First-principles data

bare C54-TiSi2(001), surface Ti atom (bonded to 8 Si, and to O of the adsorbate; level with the adsorbate-free surface's top heavy atom; one of 2 alike) beside intact adsorbed CF3COOH, coverage 0.64 per nm²
functional: r2SCAN+rVV10
remark: the thin slab distorts; the surface is metastable, as it has a lower form
smallest bonded Ti–Si distance: 2.56 Å
longest Ti-Si bond distance: 2.91 Å
d(Ti–O_ads): 2.32 Å